| Formula | Symmetry | System | Functional | Remark | Result |
|---|---|---|---|---|---|
| alumina | Cmc2_1 | - | GGA-PBEsol | doubtful | hole conductivity effective mass (directional harmonic mean) 7.755 m_0 |
| Ga2Al2P3As | Amm2 | superlattice with a 1 + 1 repeat | AM05 | - | hole conductivity effective mass (directional harmonic mean) 0.238 m_0 |
| In2S3 | - | sheet, two layers, turned 180°, S over S | PBE+D3(BJ) | - | unit-cell parameter a 3.801 angstrom; average nearest-neighbour interatomic distance 2.583 angstrom; thickness t measured between outermost atomic centres 15.69 angstrom; centre-to-centre interlayer spacing 9.641 angstrom |
| Ga2SeS | - | sheet, two layers, parallel, S over Se | PBE+D3(BJ) | - | interlayer binding energy of the bilayer 0.196 J/m² |
| LuCsS2 | R-3m | - | BLYP | - | calculated energy gap 2.3 eV |
| Cr2Ti2CN3 | Cmmm | superlattice with a 1 + 1 repeat | GGA-PBEsol | - | average distance from Cr to its 6 nearest neighbors 2.076 angstrom |
| NiAs-type nickel bismuthide | - | - | DFT-LDA | - | density of states N(E) averaged over approximately E_F ± 0.4 eV 0.646 states/eV per atom |
| aluminum antimonate | P6_3mc | - | GGA-PBE | - | ΔE_f -1.8 eV/atom |
| BiSbSeTe2 | - | nanosheet, parallel-stacked bilayer, Te on top of Te | optB86b-vdW | doubtful | EA 4.5 eV |
| ordered InSe0.5S0.5 | - | nanosheet, 2L, θ = 180°, Se atop In | HSE | - | calculated energy gap 2.0 eV |
| VAlSe4 | P2/m | - | PBE+D3(BJ) | - | unit-cell parameter a 5.775 angstrom; b 3.393 angstrom; lattice constant c 6.190 angstrom; ρ 5.393 g/cm^3; average nearest-neighbour interatomic distance 2.483 angstrom; β angle of the conventional unit cell 90.25 degrees |
| germanium carbide | - | nanosheet, double layer, interlayer rotation 180°, C–C eclipsed across the interface | GGA-PBE | - | ionization energy 4.7 eV |
| HfPbN2 | Ima2 | - | GGA-PBE | doubtful: it includes the strain energy of another functional's geometry | ΔE_f -0.8 eV/atom |
| ordered CdS0.5Se0.5 | P-4m2 | - | SCAN | - | calculated energy gap 1.2 eV |
| TiS2 | - | sheet, two layers, turned 180°, S over Ti | vdW-DF-cx | - | vacuum work function 5.9 eV |
| Al2Cr2MoNbC2 | P3m1 | superlattice with a 1 + 1 repeat | PET-OMat-S (machine-learned potential) | - | ΔE_f -0.3 eV/atom |